Au3Rb6O [R-3] / r2SCAN / nearest neighbours (Rb–O) 2.76 Å / nearest neighbours (Rb–Au) 3.41 Å
Zn2TiWO6 [R3] / r2SCAN+U / nearest neighbours (Ti–O) 1.93 Å / nearest neighbours (Zn–O) 1.94 Å / nearest neighbours (W–O) 2.02 Å
CoCu2Br4 [I-42m] / r2SCAN+U+rVV10 / nearest neighbours (Co–Br) 2.42 Å / nearest neighbours (Cu–Br) 2.43 Å
AgGeTeS [Cm] / r2SCAN+rVV10 / nearest neighbours (Ge–S) 2.21 Å / nearest neighbours (Ag–S) 2.59 Å / nearest neighbours (Ge–Te) 2.73 Å
ErCuSi [P63/mmc] / r2SCAN / nearest neighbours (Cu–Si) 2.36 Å / nearest neighbours (Er–Cu) 3.00 Å
InZnPdHf [F-43m] / r2SCAN / nearest neighbours (Hf–Pd) 2.83 Å / nearest neighbours (Hf–Zn) 2.83 Å / nearest neighbours (Pd–In) 2.83 Å
Sn4SbAs2 [I-42m] / r2SCAN+rVV10 / nearest neighbours (Sn–As) 2.70 Å / nearest neighbours (Sn–Sb) 2.93 Å
B2 CdPr / r2SCAN / nearest neighbours (Pr–Cd) 3.35 Å
Sn4Se3S2 [C2/m] / r2SCAN+rVV10 / nearest neighbours (Sn–S) 2.68 Å / nearest neighbours (Sn–Se) 2.82 Å
Zr4Sn2CN [P-3m1] / r2SCAN / nearest neighbours (Zr–N) 2.29 Å / nearest neighbours (Zr–C) 2.30 Å / nearest neighbours (Zr–Sn) 3.08 Å
GaPt6La2Si [Pmmn] / r2SCAN / nearest neighbours (Pt–Si) 2.39 Å / nearest neighbours (Pt–Ga) 2.50 Å / nearest neighbours (La–Pt) 3.10 Å
Pd4NiCo [C2/m] / r2SCAN / nearest neighbours (Ni–Pd) 2.58 Å / nearest neighbours (Co–Pd) 2.59 Å
Pd2V2C [R-3m] / r2SCAN / nearest neighbours (V–C) 2.00 Å / nearest neighbours (V–Pd) 2.66 Å
Heusler ScPd2Al [Fm-3m] / r2SCAN / nearest neighbours (Pd–Al) 2.75 Å / nearest neighbours (Sc–Pd) 2.75 Å
FeNa2F5 [C2/c] / r2SCAN+U / nearest neighbours (Fe–F) 1.91 Å / nearest neighbours (Na–F) 2.20 Å
AlSc2B2 [Cmmm] / r2SCAN / nearest neighbours (B–B) 1.79 Å / nearest neighbours (Sc–B) 2.48 Å / nearest neighbours (Al–B) 2.52 Å
Pd2CaAsP [I4/mmm] / r2SCAN / nearest neighbours (Pd–P) 2.33 Å / nearest neighbours (Pd–As) 2.57 Å / nearest neighbours (Ca–P) 3.11 Å
Yb2Ni7 [R-3m] / r2SCAN / nearest neighbours (Ni–Ni) 2.39 Å / nearest neighbours (Yb–Ni) 2.81 Å
Au3BaCsH6 [R3] / r2SCAN / nearest neighbours (Au–H) 1.64 Å / nearest neighbours (Ba–H) 2.70 Å / nearest neighbours (Cs–H) 3.21 Å
ZrMnZnS4 [Imma] / r2SCAN / nearest neighbours (Zn–S) 2.31 Å / nearest neighbours (Mn–S) 2.53 Å / nearest neighbours (Zr–S) 2.56 Å
Hf4ZrCo5 [P4/mmm] / r2SCAN / nearest neighbours (Hf–Co) 2.73 Å / nearest neighbours (Zr–Co) 2.78 Å
Ca3Fe4P4 [I-43m] / r2SCAN / nearest neighbours (Fe–P) 2.23 Å / nearest neighbours (Ca–P) 2.93 Å
NbPt6Ag [P4/mmm] / r2SCAN / nearest neighbours (Nb–Pt) 2.76 Å / nearest neighbours (Pt–Pt) 2.76 Å / nearest neighbours (Pt–Ag) 2.82 Å
Au4Zn5 [I4/mmm] / r2SCAN / nearest neighbours (Au–Zn) 2.64 Å